Computed values

With DFT (r2SCAN), we obtain for Hf2Ti2N3 [I4/mmm] a formation energy per atom of -1.7 eV atom⁻¹.

Calculations on CaIrGa3 [I4mm, No. 107] with DFT-PBEsol yield a mean density of states in a window of roughly ±0.2 eV centred on E_F of 0.479 states/eV per atom, a Voigt–Reuss–Hill shear modulus of 24.54 GPa, a Young's modulus (Voigt–Reuss–Hill average) of 66.81 GPa, an elastic stiffness c11 of 104.1 GPa, an elastic stiffness c12 of 48.10 GPa and an elastic stiffness c13 of 78.41 GPa.

With rVV10, we obtain for HfTi3S3Se5 [Pm, No. 6] a mean density of states in a window of roughly ±0.4 eV centred on E_F of 0.308 states/eV per atom.

Calculations on RbNa2AgS2 [Pnnm, No. 58] with SevenNet-l3i5 (machine-learned potential) (remark: doubtful: it relaxed to a cell whose proportions differ from the given one's by over 8%) yield a K_0 of 16 GPa.